Computed values

When OsGaCl6 (R-3m) is calculated with r²SCAN (remark: not the ground state), the density is 2.957 g/cc, the average distance from each atom to its closest neighbor is 2.369 angstrom, the lattice constant c is 6.175 angstrom and the ⟨d⟩ from the Ga site to its 14 NNs is 3.589 angstrom.

We ran r2SCAN+rVV10 on BaGeN2 (P4/nmm) and found that its E_form is -0.47 eV per atom.

We ran r2SCAN+SOC on ZrTaSi (Imma) and found that its V/N is 17.8 Å³/atom.

When La3AsS2 (Immm) is calculated with SevenNet-0 (machine-learned potential), the frequency of the lowest Γ-point optical mode (negative values denote imaginary frequencies) is 71.15 cm-1.